Simulation summary

Formula & System & Method & Remark & Average high-frequency dielectric constant ε$_∞$ \\
\hline
carbon-doped tetragonal-phase ZrO$_2$ (P42/nmc), doping level 3.12% of cation sites & zero pressure, one Zr$_{31}$CO$_{64}$ SQS & r2SCAN+rVV10 & not checked against measurements; the cell is held, and may deform if free & 5.03 \\